Relaxed structures from a DFT study of Co on Nb's site at the coherent twin boundary on (112) in Nb (Im-3m)

They can include metastable forms and reference structures, such as a clean host or a free molecule. Learned potentials proposed many of the starting structures, and made any amorphous part.

A guest at one site (CoNb155, net moment 0.5 μB), relaxed in r2SCAN with the slip held:
156
Lattice="0 -9.3442 0 8.5832 4.6721 0 0 0 35.1298" pbc="T T T"
Nb 3.345 -7.06 0.695
Nb 0.5 -7.003 0.664
Nb 0.5 -2.341 0.664
Nb 3.345 -2.284 0.695
Nb 6.224 -2.347 0.676
Nb 6.224 2.347 0.676
Nb 2.412 -4.672 1.999
Nb 5.257 -4.672 1.988
Nb 8.194 -4.672 2.006
Co 2.407 0 2.003
Nb 5.211 0 2
Nb 8.15 0 2.018
Nb 1.47 -7.061 3.314
Nb 1.47 -2.283 3.314
Nb 4.311 -2.335 3.348
Nb 7.175 -2.326 3.341
Nb 4.311 2.335 3.348
Nb 7.175 2.326 3.341
Nb 3.33 0 4.635
Nb 0.497 -4.672 4.693
Nb 3.341 -4.672 4.678
Nb 6.236 -4.672 4.693
Nb 0.501 0 4.694
Nb 6.215 0 4.689
Nb 2.383 -7.011 6.022
Nb 2.383 -2.334 6.022
Nb 5.237 -2.325 6.024
Nb 8.11 -2.336 6.02
Nb 5.237 2.325 6.024
Nb 8.11 2.336 6.02
Nb 4.293 -4.672 7.345
Nb 1.444 0 7.339
Nb 1.435 -4.672 7.352
Nb 7.153 -4.672 7.366
Nb 4.297 0 7.352
Nb 7.162 0 7.358
Nb 0.597 -7.009 8.732
Nb 3.457 -7.01 8.736
Nb 0.597 -2.335 8.732
Nb 3.457 -2.334 8.736
Nb 6.315 -2.337 8.734
Nb 6.315 2.337 8.734
Nb 2.027 -4.672 10.102
Nb 4.888 -4.672 10.098
Nb 7.749 -4.672 10.101
Nb 2.029 0 10.097
Nb 4.895 0 10.103
Nb 7.753 0 10.1
Nb 0.01 -7.009 11.484
Nb 2.872 -7.009 11.484
Nb 0.01 -2.335 11.484
Nb 2.872 -2.335 11.484
Nb 5.733 -2.337 11.487
Nb 5.733 2.337 11.487
Nb 0.954 -4.672 12.811
Nb 3.816 -4.672 12.81
Nb 6.677 -4.672 12.812
Nb 0.956 0 12.808
Nb 3.817 0 12.812
Nb 6.678 0 12.812
Nb 1.93 -7.008 14.157
Nb 1.93 -2.336 14.157
Nb 4.79 -2.336 14.158
Nb 7.652 -2.337 14.158
Nb 4.79 2.336 14.158
Nb 7.652 2.337 14.158
Nb 0.026 -4.672 15.513
Nb 2.886 -4.672 15.514
Nb 5.748 -4.672 15.514
Nb 0.026 0 15.513
Nb 2.886 0 15.514
Nb 5.748 0 15.514
Nb 0.982 -7.008 16.87
Nb 3.843 -7.008 16.87
Nb 0.982 -2.336 16.87
Nb 3.843 -2.336 16.87
Nb 6.704 -2.336 16.87
Nb 6.704 2.336 16.87
Nb 1.929 -4.672 18.218
Nb 4.79 -4.672 18.218
Nb 7.651 -4.672 18.219
Nb 1.929 0 18.219
Nb 4.79 0 18.219
Nb 7.651 0 18.219
Nb 0.015 -7.008 19.568
Nb 2.876 -7.008 19.568
Nb 0.015 -2.336 19.568
Nb 2.876 -2.336 19.568
Nb 5.737 -2.336 19.568
Nb 5.737 2.336 19.568
Nb 0.971 -4.672 20.924
Nb 3.832 -4.672 20.924
Nb 6.693 -4.672 20.924
Nb 0.971 0 20.924
Nb 3.832 0 20.924
Nb 6.693 0 20.924
Nb 1.927 -7.008 22.281
Nb 1.927 -2.336 22.281
Nb 4.789 -2.336 22.281
Nb 7.649 -2.336 22.281
Nb 4.789 2.336 22.281
Nb 7.649 2.336 22.281
Nb 0.041 -4.672 23.627
Nb 2.902 -4.672 23.628
Nb 5.762 -4.672 23.627
Nb 0.04 0 23.627
Nb 2.902 0 23.627
Nb 5.763 0 23.628
Nb 0.984 -7.008 24.953
Nb 3.846 -7.009 24.954
Nb 0.984 -2.336 24.953
Nb 3.846 -2.335 24.954
Nb 6.707 -2.336 24.953
Nb 6.707 2.336 24.953
Nb 1.827 -4.672 26.338
Nb 4.687 -4.672 26.338
Nb 7.549 -4.672 26.338
Nb 1.827 0 26.334
Nb 4.688 0 26.338
Nb 7.549 0 26.336
Nb 0.397 -7.008 27.701
Nb 3.257 -7.009 27.704
Nb 0.397 -2.337 27.701
Nb 3.257 -2.335 27.704
Nb 6.117 -2.335 27.704
Nb 6.117 2.335 27.704
Nb 2.418 -4.672 29.087
Nb 5.277 -4.672 29.088
Nb 8.136 -4.672 29.092
Nb 2.416 0 29.089
Nb 5.279 0 29.091
Nb 8.141 0 29.087
Nb 1.474 -7.01 30.412
Nb 1.474 -2.334 30.412
Nb 4.335 -2.335 30.417
Nb 7.2 -2.335 30.412
Nb 4.335 2.335 30.417
Nb 7.2 2.335 30.412
Nb 6.227 0 31.743
Nb 0.507 -4.672 31.764
Nb 3.365 -4.672 31.76
Nb 6.222 -4.672 31.756
Nb 0.5 0 31.761
Nb 3.355 0 31.77
Nb 2.404 -7.009 33.116
Nb 2.404 -2.335 33.116
Nb 5.261 -2.333 33.126
Nb 8.133 -2.349 33.114
Nb 5.261 2.333 33.126
Nb 8.133 2.349 33.114
Nb 1.466 -4.672 34.471
Nb 4.311 -4.672 34.454
Nb 7.177 -4.672 34.459
Nb 1.479 0 34.523
Nb 4.306 0 34.459
Nb 7.148 0 34.458

A guest at one site (CoNb155, net moment 0.7 μB), relaxed in r2SCAN with the slip held:
156
Lattice="0 -9.3442 0 8.5832 4.6721 0 0 0 35.1298" pbc="T T T"
Nb 0.513 -7.008 0.682
Nb 3.375 -7.008 0.68
Nb 0.516 -2.336 0.68
Nb 3.372 -2.336 0.682
Nb 6.232 -2.336 0.679
Nb 6.24 2.336 0.674
Nb 2.422 -4.674 2.033
Nb 5.29 -4.673 2.021
Nb 8.147 -4.67 2.024
Nb 2.422 0.002 2.033
Nb 5.29 0.001 2.021
Nb 8.147 -0.002 2.024
Nb 1.45 -7.008 3.392
Nb 1.467 -2.336 3.391
Nb 4.324 -2.336 3.378
Nb 7.177 -2.336 3.38
Nb 4.326 2.336 3.361
Nb 7.188 2.336 3.379
Nb 0.496 -4.672 4.74
Nb 3.355 -4.675 4.746
Nb 6.217 -4.667 4.73
Nb 0.496 0 4.74
Nb 3.355 0.003 4.746
Nb 6.217 -0.005 4.73
Nb 2.385 -7.008 6.078
Nb 2.386 -2.336 6.067
Nb 5.235 -2.336 6.069
Nb 8.107 -2.336 6.122
Nb 5.218 2.336 6.064
Nb 8.121 2.336 6.076
Nb 1.385 -4.733 7.416
Nb 4.27 -4.685 7.407
Nb 7.129 -4.705 7.377
Nb 4.27 0.013 7.407
Nb 7.129 0.033 7.377
Nb 1.385 0.061 7.416
Co 0.496 -7.008 8.651
Nb 6.361 -2.336 8.739
Nb 3.317 -7.008 8.767
Nb 0.578 -2.336 8.768
Nb 3.427 -2.336 8.757
Nb 6.294 2.336 8.764
Nb 2.031 -4.712 10.1
Nb 4.898 -4.673 10.103
Nb 7.773 -4.617 10.065
Nb 7.773 -0.055 10.065
Nb 2.031 0.04 10.1
Nb 4.898 0.001 10.103
Nb 0.064 -7.008 11.386
Nb 2.931 -7.008 11.538
Nb 0.024 -2.336 11.468
Nb 2.882 -2.336 11.487
Nb 5.75 -2.336 11.463
Nb 5.761 2.336 11.501
Nb 0.958 -4.696 12.785
Nb 3.831 -4.659 12.812
Nb 6.704 -4.647 12.793
Nb 0.958 0.023 12.785
Nb 3.831 -0.013 12.812
Nb 6.704 -0.025 12.793
Nb 1.934 -7.008 14.149
Nb 1.931 -2.336 14.134
Nb 7.668 2.336 14.134
Nb 4.794 -2.336 14.157
Nb 7.659 -2.336 14.153
Nb 4.816 2.336 14.162
Nb 0.03 -4.679 15.492
Nb 2.893 -4.671 15.501
Nb 5.759 -4.664 15.508
Nb 0.03 0.007 15.492
Nb 2.893 -0.001 15.501
Nb 5.759 -0.008 15.508
Nb 0.976 -2.336 16.847
Nb 0.985 -7.008 16.851
Nb 3.855 -7.008 16.861
Nb 3.833 -2.336 16.862
Nb 6.694 -2.336 16.867
Nb 6.706 2.336 16.852
Nb 1.923 -4.673 18.201
Nb 4.785 -4.672 18.213
Nb 7.646 -4.671 18.208
Nb 1.923 0.001 18.201
Nb 4.785 0 18.213
Nb 7.646 -0.001 18.208
Nb 0.01 -7.008 19.555
Nb 2.87 -7.008 19.551
Nb 0.004 -2.336 19.552
Nb 2.864 -2.336 19.552
Nb 5.729 -2.336 19.559
Nb 5.731 2.336 19.56
Nb 0.958 -4.672 20.909
Nb 3.819 -4.673 20.913
Nb 6.681 -4.672 20.915
Nb 0.958 0 20.909
Nb 3.819 0.001 20.913
Nb 6.681 0 20.915
Nb 1.915 -7.008 22.266
Nb 1.913 -2.336 22.265
Nb 4.776 -2.336 22.269
Nb 7.639 -2.336 22.269
Nb 4.775 2.336 22.272
Nb 7.636 2.336 22.27
Nb 0.029 -4.672 23.614
Nb 2.889 -4.672 23.613
Nb 5.751 -4.672 23.616
Nb 0.029 0 23.614
Nb 2.889 -0.001 23.613
Nb 5.751 0 23.616
Nb 0.973 -7.008 24.939
Nb 3.833 -7.008 24.939
Nb 0.973 -2.336 24.938
Nb 3.834 -2.336 24.938
Nb 6.695 -2.336 24.94
Nb 6.695 2.336 24.941
Nb 1.817 -4.672 26.325
Nb 4.679 -4.671 26.325
Nb 7.54 -4.672 26.324
Nb 1.817 0 26.325
Nb 4.679 -0.001 26.325
Nb 7.54 0 26.324
Nb 0.398 -7.008 27.69
Nb 3.26 -7.008 27.691
Nb 0.399 -2.336 27.69
Nb 3.261 -2.336 27.692
Nb 6.121 -2.336 27.691
Nb 6.121 2.336 27.691
Nb 2.423 -4.672 29.073
Nb 5.284 -4.672 29.073
Nb 8.146 -4.672 29.072
Nb 2.423 -0.001 29.073
Nb 5.284 -0.001 29.073
Nb 8.146 0 29.072
Nb 1.482 -7.008 30.399
Nb 1.481 -2.336 30.401
Nb 4.342 -2.336 30.401
Nb 7.205 -2.336 30.399
Nb 4.343 2.336 30.4
Nb 7.203 2.336 30.398
Nb 0.51 -4.672 31.748
Nb 3.37 -4.672 31.748
Nb 6.232 -4.671 31.745
Nb 0.51 0 31.748
Nb 3.37 0 31.748
Nb 6.232 -0.001 31.745
Nb 2.418 -7.008 33.107
Nb 2.417 -2.336 33.106
Nb 5.276 -2.336 33.103
Nb 8.14 -2.336 33.102
Nb 5.279 2.336 33.101
Nb 8.14 2.336 33.101
Nb 1.46 -4.673 34.462
Nb 4.32 -4.673 34.459
Nb 7.185 -4.672 34.455
Nb 1.46 0.001 34.462
Nb 4.32 0.001 34.459
Nb 7.185 0 34.455

A guest at one site (CoNb155, net moment 1 μB), relaxed in r2SCAN with the slip held:
156
Lattice="0 -9.3442 0 8.5832 4.6721 0 0 0 35.1298" pbc="T T T"
Nb 0.498 -7.008 0.671
Nb 3.359 -7.009 0.676
Nb 0.498 -2.336 0.671
Nb 3.359 -2.335 0.676
Nb 6.222 -2.332 0.678
Nb 6.222 2.332 0.678
Nb 2.422 -4.672 2.022
Nb 5.277 -4.672 2.019
Nb 8.134 -4.672 2.019
Nb 2.408 0 2.032
Nb 5.283 0 2.013
Nb 8.142 0 2.033
Nb 1.46 -7.006 3.373
Nb 1.46 -2.338 3.373
Nb 4.322 -2.336 3.392
Nb 7.191 -2.348 3.388
Nb 4.322 2.336 3.392
Nb 7.191 2.348 3.388
Nb 0.524 -4.672 4.734
Nb 3.38 -4.672 4.719
Nb 6.244 -4.672 4.728
Nb 3.359 0 4.723
Nb 6.201 0 4.735
Nb 0.533 0 4.753
Nb 2.384 -7.046 6.074
Nb 5.263 -2.35 6.081
Nb 2.384 -2.298 6.074
Nb 8.123 -2.332 6.057
Nb 8.123 2.332 6.057
Nb 5.263 2.35 6.081
Co 1.457 0 7.323
Nb 1.454 -4.672 7.373
Nb 4.294 -4.672 7.37
Nb 7.264 -4.672 7.404
Nb 4.239 0 7.382
Nb 7.181 0 7.381
Nb 0.613 -7.065 8.707
Nb 0.613 -2.279 8.707
Nb 3.449 -7.005 8.763
Nb 3.449 -2.339 8.763
Nb 6.318 -2.336 8.755
Nb 6.318 2.336 8.755
Nb 1.975 0 10.041
Nb 2.005 -4.672 10.087
Nb 4.867 -4.672 10.133
Nb 4.889 0 10.088
Nb 7.76 0 10.1
Nb 7.671 -4.672 10.163
Nb 2.848 -7.041 11.475
Nb 2.848 -2.303 11.475
Nb 5.713 -2.33 11.493
Nb 8.579 -2.341 11.464
Nb 5.713 2.33 11.493
Nb 8.579 2.341 11.464
Nb 0.948 -4.672 12.795
Nb 3.801 -4.672 12.811
Nb 6.654 -4.672 12.832
Nb 0.948 0 12.793
Nb 3.814 0 12.799
Nb 6.676 0 12.817
Nb 1.929 -7.015 14.141
Nb 1.929 -2.329 14.141
Nb 4.785 -2.328 14.154
Nb 7.652 -2.334 14.156
Nb 4.785 2.328 14.154
Nb 7.652 2.334 14.156
Nb 0.029 -4.672 15.502
Nb 2.89 -4.672 15.493
Nb 5.751 -4.672 15.509
Nb 0.028 0 15.508
Nb 2.887 0 15.503
Nb 5.75 0 15.514
Nb 0.988 -7.008 16.858
Nb 3.847 -7.009 16.86
Nb 0.988 -2.336 16.858
Nb 3.847 -2.335 16.86
Nb 6.71 -2.336 16.867
Nb 6.71 2.336 16.867
Nb 1.937 -4.672 18.202
Nb 4.798 -4.672 18.209
Nb 7.66 -4.672 18.216
Nb 1.935 0 18.208
Nb 4.798 0 18.211
Nb 7.661 0 18.211
Nb 0.026 -7.007 19.56
Nb 2.885 -7.007 19.553
Nb 0.026 -2.337 19.56
Nb 2.885 -2.337 19.553
Nb 5.747 -2.336 19.558
Nb 5.747 2.336 19.558
Nb 0.981 -4.672 20.913
Nb 3.841 -4.672 20.911
Nb 6.703 -4.672 20.915
Nb 0.982 0 20.914
Nb 3.842 0 20.912
Nb 6.704 0 20.915
Nb 1.937 -7.008 22.268
Nb 1.937 -2.336 22.268
Nb 4.797 -2.336 22.268
Nb 7.659 -2.336 22.272
Nb 4.797 2.336 22.268
Nb 7.659 2.336 22.272
Nb 0.048 -4.672 23.617
Nb 2.909 -4.672 23.614
Nb 5.77 -4.672 23.615
Nb 0.049 0 23.616
Nb 2.909 0 23.614
Nb 5.77 0 23.616
Nb 0.991 -7.007 24.943
Nb 3.852 -7.008 24.941
Nb 0.991 -2.337 24.943
Nb 3.852 -2.336 24.941
Nb 6.712 -2.336 24.943
Nb 6.712 2.336 24.943
Nb 1.828 -4.672 26.324
Nb 4.689 -4.672 26.323
Nb 7.55 -4.672 26.325
Nb 1.827 0 26.324
Nb 4.689 0 26.325
Nb 7.551 0 26.324
Nb 0.388 -7.009 27.691
Nb 3.248 -7.008 27.689
Nb 0.388 -2.335 27.691
Nb 3.248 -2.336 27.689
Nb 6.108 -2.336 27.689
Nb 6.108 2.336 27.689
Nb 2.405 -4.672 29.075
Nb 5.267 -4.672 29.077
Nb 8.127 -4.672 29.076
Nb 2.406 0 29.072
Nb 5.267 0 29.075
Nb 8.128 0 29.073
Nb 1.462 -7.008 30.4
Nb 1.462 -2.336 30.4
Nb 4.323 -2.335 30.399
Nb 7.183 -2.336 30.399
Nb 4.323 2.335 30.399
Nb 7.183 2.336 30.399
Nb 0.487 -4.672 31.746
Nb 3.35 -4.672 31.745
Nb 6.21 -4.672 31.748
Nb 0.487 0 31.744
Nb 3.35 0 31.744
Nb 6.21 0 31.745
Nb 2.394 -7.01 33.099
Nb 2.394 -2.335 33.099
Nb 5.254 -2.334 33.101
Nb 8.116 -2.335 33.101
Nb 5.254 2.334 33.101
Nb 8.116 2.335 33.101
Nb 1.446 -4.672 34.456
Nb 4.304 -4.672 34.458
Nb 7.162 -4.672 34.463
Nb 1.443 0 34.458
Nb 4.303 0 34.462
Nb 7.165 0 34.461

A guest at one site (CoNb155, net moment 0.5 μB), relaxed in r2SCAN with the slip held:
156
Lattice="0 -9.3442 0 8.5832 4.6721 0 0 0 35.1298" pbc="T T T"
Nb 0.505 -7.008 0.681
Nb 3.358 -7.008 0.688
Nb 0.511 -2.336 0.688
Nb 3.369 -2.336 0.683
Nb 6.226 -2.336 0.677
Nb 6.232 2.336 0.66
Nb 2.417 -4.672 2.029
Nb 5.275 -4.675 2.034
Nb 8.148 -4.659 2.029
Nb 2.417 -0.001 2.029
Nb 5.275 0.003 2.034
Nb 8.148 -0.013 2.029
Nb 1.49 -7.008 3.429
Nb 1.467 -2.336 3.391
Nb 4.32 -2.336 3.363
Nb 7.188 -2.336 3.376
Nb 4.312 2.336 3.363
Nb 7.155 2.336 3.372
Nb 0.498 -4.672 4.717
Nb 3.342 -4.722 4.74
Nb 6.225 -4.665 4.725
Nb 0.498 -0.001 4.717
Nb 6.225 -0.007 4.725
Nb 3.342 0.05 4.74
Nb 5.231 -2.336 6.03
Nb 5.187 2.336 6.05
Co 2.392 -7.008 6.051
Nb 2.385 -2.336 6.054
Nb 8.167 -2.336 6.051
Nb 8.12 2.336 6.07
Nb 1.449 -4.712 7.333
Nb 1.449 0.04 7.333
Nb 4.283 -4.686 7.368
Nb 7.152 -4.682 7.366
Nb 4.283 0.014 7.368
Nb 7.152 0.01 7.366
Nb 0.589 -7.008 8.736
Nb 3.416 -7.008 8.684
Nb 3.44 -2.336 8.728
Nb 6.33 -2.336 8.729
Nb 6.285 2.336 8.743
Nb 0.581 -2.336 8.758
Nb 2.024 -4.679 10.093
Nb 4.88 -4.672 10.087
Nb 7.752 -4.671 10.096
Nb 2.024 0.007 10.093
Nb 4.88 0 10.087
Nb 7.752 -0.001 10.096
Nb 0.014 -7.008 11.491
Nb 2.87 -7.008 11.472
Nb 0.008 -2.336 11.482
Nb 2.872 -2.336 11.474
Nb 5.737 -2.336 11.477
Nb 5.73 2.336 11.487
Nb 0.956 -4.673 12.808
Nb 3.817 -4.673 12.803
Nb 6.677 -4.667 12.805
Nb 0.956 0.001 12.808
Nb 3.817 0.001 12.803
Nb 6.677 -0.005 12.805
Nb 1.934 -7.008 14.15
Nb 1.932 -2.336 14.149
Nb 4.792 -2.336 14.146
Nb 4.793 2.336 14.148
Nb 7.653 2.336 14.148
Nb 7.653 -2.336 14.156
Nb 0.028 -4.673 15.509
Nb 2.889 -4.672 15.507
Nb 5.75 -4.672 15.505
Nb 0.028 0.001 15.509
Nb 2.889 0 15.507
Nb 5.75 0 15.505
Nb 0.984 -7.008 16.865
Nb 3.845 -7.008 16.862
Nb 0.984 -2.336 16.862
Nb 3.844 -2.336 16.862
Nb 6.706 -2.336 16.865
Nb 6.706 2.336 16.863
Nb 1.93 -4.672 18.212
Nb 4.791 -4.672 18.21
Nb 7.653 -4.672 18.212
Nb 1.93 0 18.212
Nb 4.791 0 18.21
Nb 7.653 0 18.212
Nb 0.016 -7.008 19.56
Nb 2.877 -7.008 19.56
Nb 0.016 -2.336 19.56
Nb 2.877 -2.336 19.56
Nb 5.738 -2.336 19.56
Nb 5.737 2.336 19.558
Nb 0.972 -4.672 20.917
Nb 3.833 -4.672 20.916
Nb 6.693 -4.672 20.915
Nb 0.972 0 20.917
Nb 3.833 0 20.916
Nb 6.693 0 20.915
Nb 1.927 -7.008 22.272
Nb 1.927 -2.336 22.273
Nb 4.789 -2.336 22.272
Nb 7.65 -2.336 22.272
Nb 4.788 2.336 22.272
Nb 7.649 2.336 22.273
Nb 0.039 -4.672 23.619
Nb 2.901 -4.672 23.619
Nb 5.762 -4.672 23.619
Nb 0.039 0 23.619
Nb 2.901 0 23.619
Nb 5.762 0 23.619
Nb 0.982 -7.008 24.944
Nb 3.843 -7.008 24.945
Nb 0.983 -2.336 24.945
Nb 3.845 -2.336 24.945
Nb 6.704 -2.336 24.945
Nb 6.705 2.336 24.945
Nb 1.825 -4.673 26.328
Nb 4.686 -4.671 26.329
Nb 7.547 -4.672 26.328
Nb 1.825 0.001 26.328
Nb 4.686 -0.001 26.329
Nb 7.547 0 26.328
Nb 0.394 -7.008 27.695
Nb 3.255 -7.008 27.693
Nb 0.395 -2.336 27.693
Nb 3.255 -2.336 27.695
Nb 6.117 -2.336 27.696
Nb 6.117 2.336 27.694
Nb 2.415 -4.672 29.079
Nb 5.276 -4.672 29.078
Nb 8.137 -4.672 29.077
Nb 2.415 0 29.079
Nb 5.276 0 29.078
Nb 8.137 0 29.077
Nb 1.472 -7.008 30.402
Nb 1.472 -2.336 30.404
Nb 4.333 -2.336 30.404
Nb 7.195 -2.336 30.404
Nb 4.334 2.336 30.404
Nb 7.195 2.336 30.403
Nb 0.501 -4.672 31.748
Nb 6.221 -4.673 31.75
Nb 0.501 -0.001 31.748
Nb 6.221 0.001 31.75
Nb 3.36 -4.673 31.752
Nb 3.36 0 31.752
Nb 2.405 -7.008 33.11
Nb 2.41 -2.336 33.108
Nb 5.266 -2.336 33.106
Nb 8.125 -2.336 33.11
Nb 5.268 2.336 33.107
Nb 8.132 2.336 33.107
Nb 1.45 -4.674 34.463
Nb 4.312 -4.672 34.465
Nb 7.178 -4.674 34.461
Nb 1.45 0.002 34.463
Nb 4.312 0 34.465
Nb 7.178 0.002 34.461

A guest at one site (CoNb155, net moment 0.4 μB), relaxed in r2SCAN with the slip held:
156
Lattice="0 -9.3442 0 8.5832 4.6721 0 0 0 35.1298" pbc="T T T"
Nb 3.344 -2.336 0.642
Co 0.498 -7.008 0.657
Nb 3.3 -7.008 0.654
Nb 0.498 -2.336 0.657
Nb 6.279 -2.336 0.66
Nb 6.235 2.336 0.672
Nb 2.406 -4.668 1.99
Nb 5.267 -4.684 1.986
Nb 8.149 -4.619 1.965
Nb 8.149 -0.053 1.965
Nb 2.406 -0.005 1.99
Nb 5.267 0.012 1.986
Nb 1.423 -7.008 3.276
Nb 1.438 -2.336 3.326
Nb 4.333 -2.336 3.338
Nb 7.179 -2.336 3.338
Nb 4.307 2.336 3.337
Nb 7.175 2.336 3.342
Nb 0.496 -4.672 4.68
Nb 3.349 -4.684 4.681
Nb 6.221 -4.671 4.674
Nb 0.496 0 4.68
Nb 3.349 0.012 4.681
Nb 6.221 -0.001 4.674
Nb 2.38 -7.008 6.026
Nb 2.377 -2.336 6.025
Nb 5.238 -2.336 6.042
Nb 8.109 -2.336 6.016
Nb 5.243 2.336 6.031
Nb 8.1 2.336 6.027
Nb 1.44 -4.673 7.354
Nb 4.297 -4.671 7.355
Nb 7.162 -4.672 7.351
Nb 1.44 0.001 7.354
Nb 4.297 -0.001 7.355
Nb 7.162 0 7.351
Nb 0.599 -7.008 8.733
Nb 3.46 -7.008 8.733
Nb 0.594 -2.336 8.736
Nb 3.455 -2.336 8.736
Nb 6.317 -2.336 8.734
Nb 6.319 2.336 8.737
Nb 2.03 -4.673 10.104
Nb 4.893 -4.672 10.104
Nb 7.753 -4.671 10.102
Nb 2.03 0.001 10.104
Nb 4.893 0 10.104
Nb 7.753 -0.001 10.102
Nb 0.013 -7.008 11.486
Nb 2.874 -7.008 11.487
Nb 0.01 -2.336 11.487
Nb 2.873 -2.336 11.487
Nb 5.734 -2.336 11.487
Nb 5.734 2.336 11.489
Nb 0.955 -4.673 12.813
Nb 3.816 -4.672 12.814
Nb 6.677 -4.672 12.813
Nb 0.955 0.001 12.813
Nb 3.816 0 12.814
Nb 6.677 0 12.813
Nb 1.93 -7.008 14.16
Nb 1.929 -2.336 14.159
Nb 4.79 -2.336 14.16
Nb 7.652 -2.336 14.16
Nb 4.791 2.336 14.161
Nb 7.652 2.336 14.159
Nb 0.025 -4.672 15.516
Nb 2.886 -4.672 15.516
Nb 5.747 -4.672 15.516
Nb 0.025 0 15.516
Nb 2.886 0 15.516
Nb 5.747 0 15.516
Nb 0.981 -7.008 16.873
Nb 3.843 -7.008 16.874
Nb 0.981 -2.336 16.872
Nb 3.842 -2.336 16.873
Nb 6.703 -2.336 16.873
Nb 6.703 2.336 16.873
Nb 1.929 -4.672 18.222
Nb 4.79 -4.672 18.222
Nb 7.651 -4.672 18.222
Nb 1.929 0 18.222
Nb 4.79 0 18.222
Nb 7.651 0 18.222
Nb 0.015 -7.008 19.57
Nb 2.876 -7.008 19.57
Nb 0.015 -2.336 19.572
Nb 2.876 -2.336 19.571
Nb 5.737 -2.336 19.57
Nb 5.737 2.336 19.571
Nb 0.971 -4.672 20.927
Nb 3.832 -4.672 20.927
Nb 6.693 -4.672 20.927
Nb 0.971 0 20.927
Nb 3.832 0 20.927
Nb 6.693 0 20.927
Nb 1.927 -7.008 22.284
Nb 1.927 -2.336 22.284
Nb 4.788 -2.336 22.283
Nb 7.649 -2.336 22.284
Nb 4.789 2.336 22.284
Nb 7.65 2.336 22.284
Nb 0.041 -4.673 23.631
Nb 2.902 -4.673 23.63
Nb 5.763 -4.672 23.629
Nb 0.041 0.001 23.631
Nb 2.902 0 23.63
Nb 5.763 0 23.629
Nb 0.983 -7.008 24.957
Nb 3.845 -7.008 24.957
Nb 0.986 -2.336 24.957
Nb 3.845 -2.336 24.955
Nb 6.705 -2.336 24.956
Nb 6.706 2.336 24.956
Nb 1.826 -4.674 26.341
Nb 4.686 -4.672 26.34
Nb 7.549 -4.671 26.34
Nb 1.826 0.001 26.341
Nb 4.686 0 26.34
Nb 7.549 -0.001 26.34
Nb 0.397 -7.008 27.711
Nb 3.262 -7.008 27.709
Nb 0.402 -2.336 27.707
Nb 3.26 -2.336 27.706
Nb 6.119 -2.336 27.711
Nb 6.124 2.336 27.708
Nb 2.417 -4.672 29.093
Nb 5.282 -4.673 29.088
Nb 8.139 -4.671 29.089
Nb 2.417 0 29.093
Nb 5.282 0.001 29.088
Nb 8.139 -0.001 29.089
Nb 1.47 -7.008 30.427
Nb 1.479 -2.336 30.416
Nb 4.336 -2.336 30.413
Nb 7.199 -2.336 30.418
Nb 4.342 2.336 30.402
Nb 7.202 2.336 30.418
Nb 0.5 -4.672 31.764
Nb 3.358 -4.673 31.77
Nb 6.23 -4.66 31.763
Nb 0.5 0 31.764
Nb 3.358 0.001 31.77
Nb 6.23 -0.012 31.763
Nb 2.4 -7.008 33.105
Nb 2.404 -2.336 33.102
Nb 5.272 -2.336 33.106
Nb 5.246 2.336 33.105
Nb 8.141 2.336 33.117
Nb 8.157 -2.336 33.168
Nb 1.43 -4.725 34.478
Nb 4.312 -4.66 34.458
Nb 7.173 -4.677 34.453
Nb 4.312 -0.012 34.458
Nb 7.173 0.005 34.453
Nb 1.43 0.053 34.478
